DFT results

Task: estimate the LAK + Boltzmann transport with a constant relaxation time result for La3Cd2As6 (space group C2/m) (r2SCAN structure, axes b < c < a) (remark: the same calculation in r2SCAN missed its lab check on Hall coefficients for a constant mean free path; the mean Hall coefficient's sign depends on the scattering that is assumed; so anisotropic that a polycrystal's value can lie far from the mean; numerically unsure, as it hardly conducts in one direction).
Answer: ordinary weak-field Hall coefficient at 295 K (negative if electron-like) (averaged over directions) 6.77 ×10⁻¹⁰ m³/C